Computed values

## ordered LiTa0.5Nb0.5O3 [Pmm2]
GGA-PBEsol results
theoretical smallest direct gap: 1.962 eV

## InTlNSb [P3m1]
GGA-PBEsol results
remark: doubtful
mean Fermi velocity: 5.969 10⁵ m/s

## Fe2SnBiO6 [R3]
PBE+U results
net moment: 0.10 μB/atom

## InBGaAl2N5 [R3m]
PET-OMAD-S (machine-learned potential) results
remark: without LO-TO splitting
top optical phonon: 1105 cm-1

## wurtzite MgTe
GW (G₀W₀@PBE) results
theoretical band gap: 3.72 eV
expt.: band gap 3.49 eV (β, wurtzite, direct)

## Ti4CoAl7 [Imm2], -4.5% biaxial strain parallel to (001)
PBE+rVV10L results
density of states within about 0.4 eV of the Fermi level: 0.565 states/eV per atom

## beta-SrCN2
GGA-PBEsol results
theoretical smallest direct gap: 4.180 eV

## SrAl2ZrO6 [P4/mmm]
PET-MAD-S 1.6+D3(BJ) (machine-learned potential) results
volume: 9.9 Å³/atom